Simulation summary

Within r2SCAN+rVV10, the etch step *NiI + *I → NiI2(g) (the Ni is an adatom, and takes I from the terrace) on Ni(111) with 1.2 I per nm² on its terrace (0.83 nm² cell) is found to have a Ni-I distance at the transition state (a bond that the reaction forms) of 3.37 Å, a Ni-I distance at the transition state (a bond that the reaction breaks, shortest of 3) of 2.59 Å, a Ni-I distance at the transition state (a bond that the reaction breaks, longest of 3) of 2.64 Å and a lower bound on the transition state's imaginary frequency of 38 cm-1. Within r2SCAN+rVV10, polar orthorhombic (Pca21) ZrO2 with La on 6.25% of the cation sites, Sc on 6.25% of the cation sites and compensating vacancies on 3.12% of the O sites (stress-free, one quasi-random Zr28La2Sc2O62 cell, uniform polarization reversal with oxygen crossing the cation planes, through Pbcm) (remark: a more distorted form of the stress-free polar phase is lower) is found to have a volume per cation site (at the transition state) of 33.86 Å³ and a computed band gap (at the transition state) of 3.73 eV. A ruthenium substitutional on titanium (Ru_{Ti}) in rutile (titanium dioxide) (charge +1, spin 3/2, about D2h symmetry, nucleus: O with 3 Ti at 1.95 to 1.96 Å, 4.09 Å from the atom with the most spin, mean of 8 alike) was studied in DD-PBE0 on HSE06 geometries, where its isotropic ¹⁷O hyperfine coupling a equals -0.15 MHz, its axial ¹⁷O hyperfine coupling b (A∥ = a + 2b) equals -0.27 MHz, its quadrupole coupling eQVzz/h of ¹⁷O equals 1.42 MHz and its net spin on the atom (in its Voronoi cell) equals 0.003 electrons. HfO2:(La,F) in the polar Pca2₁ phase, 12.5% cation-site La and 6.25% anion-site F (fully relaxed, one Hf28La4O60F4 special quasirandom structure (SQS), single-domain, x_1 along the long axis and x_3 along P, with P referenced to fluorite) was studied in LDA (remark: not checked against measurements), where its piezoelectric constant d33 equals -1.9 pm/V, its piezoelectric constant d31 equals -1.8 pm/V, its piezoelectric constant d32 equals -1.2 pm/V, its piezoelectric constant d15 equals -0.9 pm/V, its piezoelectric constant d24 equals 7.4 pm/V and its piezoelectric constant d33,f of a clamped film (along c) equals -3.05 pm/V. Al(C2H5)F surface species on a NiAl(100) slab with aluminum termination was studied in RPBE//rev-vdW-DF2 (remark: the same calculation in rev-vdW-DF2 missed its lab check), where its formation energy (against Al(s), CH4(g), HF(g) and H2(g)) equals -0.89 eV. Within PBEsol on HSE06 geometries, Ti on Hf's site next to Zr on Hf's site in HfO2 (Pca21) (charge -2, spin 1, about C1 symmetry, nucleus: O with 1 Zr at 2.04 Å and 2 Hf at 2.10 to 2.14 Å, 3.56 Å from the atom with the most spin) (remark: the electron may be partly the host's own) is found to have an isotropic ¹⁷O hyperfine coupling a of -3.41 MHz, an axial ¹⁷O hyperfine coupling b (A∥ = a + 2b) of -0.68 MHz, a quadrupole coupling eQVzz/h of ¹⁷O of 1.17 MHz and a net spin on the atom (in its Voronoi cell) of 0.017 electrons. Within r²SCAN, the tetragonal (P42/nmc) phase of ZrO2 doped with Y on 12.5% of cation sites, with 3.12% of the O sites vacant for charge compensation (0% biaxial strain relative to the polar phase's (001) plane, lowest-energy orientation for this phase, one Zr28Y4O62 SQS cell) (remark: the same calculation in r2SCAN+rVV10 missed its lab check; the tetragonal cell is distorted, and is tetragonal only on average; linear only in small fields) is found to have a mean static permittivity (at fixed strain) of 39.3, a static permittivity normal to the film (at fixed strain, with its fourfold axis in the film's plane) of 48.1, a lowest principal static permittivity (at fixed strain) of 24.0, a middle principal static permittivity (at fixed strain) of 45.5 and a highest principal static permittivity (at fixed strain) of 48.2. Within HSE06 on r2SCAN+rVV10 geometries, Pbcn-phase HfO2 with Al and Nb substituting 6.25% and 6.25% of the cations, respectively (0% biaxial strain relative to the polar phase's (001) plane, lowest-energy orientation for this phase, one Hf28Al2Nb2O64 SQS cell) (remark: not checked against measurements) is found to have a computed band gap (counting any defect levels) of 4.93 eV. antipolar Pbca-Hf0.5Zr0.5O2 with 3.12% of the host cations replaced by beryllium and 1.56% of the oxygen sites left vacant to compensate (0% biaxial strain relative to the polar phase's (001) plane, lowest-energy orientation for this phase, one Zr16Hf15BeO63 SQS cell) was studied in GGA-PBEsol (remark: not checked against measurements), where its energy relative to the polar Pca21 film equals -4.1 meV per formula unit. the exit-channel complex of the gas-phase NiCl2 + SiCl3 → NiCl + SiCl4 abstraction (total electron spin 1/2) was studied in ωB97X-D3(BJ), where its net spin population on the first reactant's atoms equals 1.00. Within HSE06 ΔSCF on r2SCAN+rVV10 geometries, an O atom (bonded to C, and to In of the surface) of intact adsorbed acetic acid on pristine bixbyite-type In2O3(111) (adsorbed at a surface density of 0.56 × 10¹⁴ per cm²) (remark: at best metastable, as a reacted form is lower) is found to have a core-level O 1s binding energy (from the vacuum level of the adsorbate-free surface, calibrated to one measured line) of 535.11 eV and a core-level O 1s binding-energy shift (relative to the substrate's own line) of 0.21 eV. Within HSE06 on r2SCAN geometries, an In atom (bonded to 6 O; 3.30 Å from the defect) at interstitial H (charge +1; as a hydroxyl; nearest metals In at 2.5 Å, In at 2.6 Å, In at 2.7 Å, In at 2.7 Å and Ga at 3.2 Å) in indium gallium oxide (amorphous, 2 In per 1 Ga) (remark: such values missed their lab check, which had only other elements; a learned potential made the glass; the sign means little, as η is near 1) is found to have a quadrupole coupling C_Q of ¹¹⁵In of 225 MHz.